Task: estimate the r2SCAN result for Li$_2$BeB (lithium beryllium boride) (R3m, No. 160).
Answer: E$_f$ 0.18 eV/atom